Computed values

compound  space group  case  functional  remark  result  measured
InAl2  No. 139  under 12 GPa pressure  DFT (PBE)  -  electronic density of states near the Fermi level (within about 0.2 eV) 0.396 states/eV per atom  -
FeS  -  sheet  WC  -  electronic density of states near the Fermi level (within about 0.2 eV) 0.499 states/eV per atom  -
Mn3Fe3Sn2  No. 187  (0001)-plane biaxial strain: +3%  r2SCAN meta-GGA  doubtful: the cell may not be fully relaxed  electronic density of states near the Fermi level (within about 0.2 eV) 0.694 states/eV per atom; spin polarization near the Fermi level -38.55 %; maximum spin magnetic moment on a single atom 3.531 Bohr magnetons  -
Ge5Si2C3  No. 8  -  DFT (PBEsol)  -  electronic density of states near the Fermi level (within about 0.2 eV) 0.281 states/eV per atom  -
Au2In  P63/mmc  at 10 GPa  r2SCAN meta-GGA  -  electronic density of states near the Fermi level (within about 0.2 eV) 0.209 states/eV per atom  -
CaSrRu2O6  No. 38  -  DFT (PBEsol)  -  electronic density of states near the Fermi level (within about 0.2 eV) 0.681 states/eV per atom; spin polarization near the Fermi level 0.38 %; maximum spin magnetic moment on a single atom 0.044 Bohr magnetons  -
FePtNi2  R-3m  -  DFT (PBEsol)  -  electronic density of states near the Fermi level (within about 0.2 eV) 1.047 states/eV per atom; average band velocity magnitude at E_F 3.249 10⁵ m/s; spin polarization near the Fermi level -63.27 %; maximum spin magnetic moment on a single atom 2.665 Bohr magnetons  -
fcc Ni  -  -  DFT (PBE)  -  electronic density of states near the Fermi level (within about 0.2 eV) 1.700 states/eV per atom; average band velocity magnitude at E_F 2.770 10⁵ m/s; spin polarization near the Fermi level -79.84 %; modulus of rigidity (Hill average) 93.19 GPa; isotropic Young's modulus in the Voigt–Reuss–Hill (VRH) scheme 241.2 GPa; stiffness matrix element C11 273.0 GPa  shear modulus = 80 GPa, Young's modulus = 199.5 GPa (fcc), C11 = 245 GPa (fcc)
Cd2FeClBr5  No. 156  -  PBE+rVV10L  -  electronic density of states near the Fermi level (within about 0.2 eV) 0.405 states/eV per atom; spin polarization near the Fermi level -100 %; maximum spin magnetic moment on a single atom 3.505 Bohr magnetons  -
Cu3PTe4  I-42m  +2% biaxial strain in the (100) plane  WC  -  electronic density of states near the Fermi level (within about 0.2 eV) 0.285 states/eV per atom  -
La2AlAs3  No. 187  under 1 GPa pressure  DFT (PBE)  -  electronic density of states near the Fermi level (within about 0.2 eV) 0.444 states/eV per atom  -
NbMoS4  No. 187  uniaxial strain ∥ [11-20]: +0.75%  PBE+D3(BJ)  -  electronic density of states near the Fermi level (within about 0.2 eV) 0.431 states/eV per atom; strain energy 0.444 meV atom⁻¹; uniaxial tensile stress (negative in compression) 1.301 GPa  -
SrZrPt4  No. 216  (110) in-plane biaxial strain of +1.5%, no out-of-plane cell relaxation  DFT (PBE)  -  electronic density of states near the Fermi level (within about 0.2 eV) 0.491 states/eV per atom  -
Au  R-3m  -  DFT (PBEsol)  -  electronic density of states near the Fermi level (within about 0.2 eV) 0.291 states/eV per atom; average band velocity magnitude at E_F 12.70 10⁵ m/s  -
Ba2BiNbO6  No. 123  -  DFT (PBEsol)  -  electronic density of states near the Fermi level (within about 0.2 eV) 0.108 states/eV per atom  -
Na4TaO4  I4/m  -  LAK  doubtful  electronic density of states near the Fermi level (within about 0.2 eV) 0.050 states/eV per atom  -